DFT results

With r2SCAN+rVV10, we obtain for 1T-NbS2 [P-3m1] a theoretical density of 4.47 g cm⁻³, a formation energy with respect to competing phases of 43 meV/atom, an E_coh of 5.47 eV atom⁻¹ and a DOS at the Fermi level of 0.64 per eV per atom. As measured, NbS2 (phase not stated) has a density of 4.4 g/cm³ and a cohesive energy of 5.68 eV per atom.
With r2SCAN+U, we obtain for Ti3MnMgO8 [R3m, no. 160] a theoretical density of 3.87 g cm⁻³ and a formation energy with respect to competing phases of 127 meV/atom.
With r2SCAN+rVV10, we obtain for BiSb2Te [R3m, no. 160] a theoretical density of 7.75 g cm⁻³, a formation energy with respect to competing phases of 116 meV/atom, an E_coh of 2.66 eV atom⁻¹ and a DOS at the Fermi level of 0.67 per eV per atom.
With r2SCAN+rVV10, we obtain for Ti2PbSrTl4S8 [P2, no. 3] a theoretical density of 5.75 g cm⁻³, a formation energy with respect to competing phases of 37 meV/atom and an E_coh of 4.17 eV atom⁻¹.
Calculations on MgGa2Te2Se2 [R-3m] with r2SCAN+rVV10 yield a theoretical density of 4.97 g cm⁻³, a formation energy with respect to competing phases of -15 meV/atom and an E_coh of 3.40 eV atom⁻¹.
Calculations on CdHgTe2 [R3m, no. 160] with r²SCAN yield a theoretical density of 6.68 g cm⁻³, a formation energy with respect to competing phases of 4 meV/atom and an E_coh of 1.90 eV atom⁻¹.
With r²SCAN, we obtain for BeCaGe [P6_3/mmc, no. 194] a theoretical density of 3.47 g cm⁻³, a formation energy with respect to competing phases of 22 meV/atom, an E_coh of 3.74 eV atom⁻¹ and a DOS at the Fermi level of 0.28 per eV per atom.
With r2SCAN+rVV10, we obtain for Al2Mg3C2S2 [P-3m1, no. 164] a theoretical density of 2.86 g cm⁻³, a formation energy with respect to competing phases of 54 meV/atom and an E_coh of 4.65 eV atom⁻¹.
Calculations on TlMgAs [P4/nmm, no. 129] with r2SCAN+rVV10 yield a theoretical density of 6.71 g cm⁻³, a formation energy with respect to competing phases of 41 meV/atom and an E_coh of 2.81 eV atom⁻¹.
With r²SCAN, we obtain for MgCa2Sr6Te9 [P-3m1, no. 164] a theoretical density of 4.66 g cm⁻³, a formation energy with respect to competing phases of 30 meV/atom and an E_coh of 3.94 eV atom⁻¹.
Calculations on Co2NiGaSn2 [Cmmm] with r²SCAN yield a theoretical density of 8.24 g cm⁻³, a formation energy with respect to competing phases of 66 meV/atom, an E_coh of 3.99 eV atom⁻¹ and a DOS at the Fermi level of 0.31 per eV per atom.
With r2SCAN+rVV10, we obtain for Ge3SiO8 [Cmmm] a theoretical density of 5.84 g cm⁻³, a formation energy with respect to competing phases of 37 meV/atom and an E_coh of 5.47 eV atom⁻¹.
Calculations on Tl5Pd3Na [P6/mmm, no. 191] with r²SCAN yield a theoretical density of 10.37 g cm⁻³, a formation energy with respect to competing phases of 39 meV/atom, an E_coh of 2.81 eV atom⁻¹ and a DOS at the Fermi level of 0.43 per eV per atom.
Calculations on Ni2CuAs3 [P63/mcm] with GGA-PBEsol yield a theoretical density of 7.79 g cm⁻³, a formation energy with respect to competing phases of 54 meV/atom and a DOS at the Fermi level of 0.40 per eV per atom.
With r²SCAN, we obtain for Sr4La4Al6WSiO24 [R3] a theoretical density of 6.29 g cm⁻³, a formation energy with respect to competing phases of 52 meV/atom and an E_coh of 6.48 eV atom⁻¹.
Calculations on Zr3MgO [Cmcm, no. 63] with r²SCAN yield a theoretical density of 5.63 g cm⁻³, a formation energy with respect to competing phases of 85 meV/atom, an E_coh of 5.46 eV atom⁻¹ and a DOS at the Fermi level of 0.56 per eV per atom.
With r²SCAN, we obtain for NiAs-type vanadium monotelluride [P6_3/mmc, no. 194] a theoretical density of 6.46 g cm⁻³, a formation energy with respect to competing phases of -62 meV/atom and an E_coh of 4.11 eV atom⁻¹.
Calculations on cadmium diarsenide [I4_122, no. 98] with r²SCAN yield a theoretical density of 5.71 g cm⁻³, a formation energy with respect to competing phases of -31 meV/atom and an E_coh of 2.42 eV atom⁻¹. Experimentally, it has a density of 5.88 g/cm³ (tetragonal).
With r²SCAN, we obtain for dysprosium vanadate [I4_1/a, no. 88] a theoretical density of 6.53 g cm⁻³ and a formation energy with respect to competing phases of 23 meV/atom.
Calculations on Mo2V [P-3m1, no. 164] with r²SCAN yield a theoretical density of 9.09 g cm⁻³, a formation energy with respect to competing phases of 14 meV/atom, an E_coh of 5.43 eV atom⁻¹ and a DOS at the Fermi level of 0.52 per eV per atom.
With r2SCAN+rVV10, we obtain for Li2MgGe3 [Cmcm] a theoretical density of 3.84 g cm⁻³, a formation energy with respect to competing phases of 24 meV/atom, an E_coh of 3.14 eV atom⁻¹ and a DOS at the Fermi level of 0.20 per eV per atom.
With r²SCAN, we obtain for Al4SiO8 [P-4m2, no. 115] a theoretical density of 3.78 g cm⁻³, a formation energy with respect to competing phases of 60 meV/atom and an E_coh of 6.40 eV atom⁻¹. As measured, Al4SiO8 (2:1 mullite, Pbam) has a density of 3.125 g/cm³ (298 K, X-ray diffraction).
With r²SCAN, we obtain for Sr3La2Al2O11 [C2/c, no. 15] a theoretical density of 5.48 g cm⁻³, a formation energy with respect to competing phases of 24 meV/atom and an E_coh of 5.89 eV atom⁻¹.
With r2SCAN+rVV10, we obtain for WNa3Sb3Te2O18 [P321, no. 150] a theoretical density of 5.88 g cm⁻³, a formation energy with respect to competing phases of 12 meV/atom and an E_coh of 4.52 eV atom⁻¹.
Calculations on CaPt3O6 [Cmmm] with r²SCAN yield a theoretical density of 10.08 g cm⁻³, a formation energy with respect to competing phases of -37 meV/atom and an E_coh of 4.86 eV atom⁻¹.
With r²SCAN, we obtain for InBa3AsP2 [Cmce, no. 64] a theoretical density of 4.72 g cm⁻³, a formation energy with respect to competing phases of 28 meV/atom and an E_coh of 3.74 eV atom⁻¹.
With r²SCAN, we obtain for Nb2TaTiC2N2 [R-3m, no. 166] a theoretical density of 8.91 g cm⁻³, an E_coh of 7.31 eV atom⁻¹ and a DOS at the Fermi level of 0.399 per eV per atom.
With r²SCAN, we obtain for KFe2As2 [I4/mmm] a theoretical density of 4.62 g cm⁻³ and an E_coh of 3.58 eV atom⁻¹.
Calculations on CuLiB3N3I2 [P2, no. 3] with r2SCAN+rVV10 yield a theoretical density of 3.79 g cm⁻³, a formation energy with respect to competing phases of 26 meV/atom and an E_coh of 5.33 eV atom⁻¹.
With r²SCAN, we obtain for RhSbO4 [Cmmm, no. 65] a theoretical density of 7.18 g cm⁻³, a formation energy with respect to competing phases of 34 meV/atom and an E_coh of 4.50 eV atom⁻¹.
With GGA-PBEsol, we obtain for Sc2O [C2/c, no. 15] a theoretical density of 3.88 g cm⁻³, a formation energy with respect to competing phases of 27 meV/atom and a DOS at the Fermi level of 0.58 per eV per atom.
With GGA-PBEsol, we obtain for SrCuZn2 [R-3m] a theoretical density of 5.56 g cm⁻³ and a DOS at the Fermi level of 0.52 per eV per atom.